DFT results

HISS run on Be₂Sn₂BiSb₃ (space group C2) finished: calculated smallest valence-to-conduction band gap at the same k-point = 0.842 eV
r2SCAN+D3(BJ) run on MgCdZn₂TeSe₃ (space group Cm) finished: one-third of the trace of the high-frequency dielectric tensor = 6.121, orientationally averaged refractive index in the long-wavelength limit = 2.474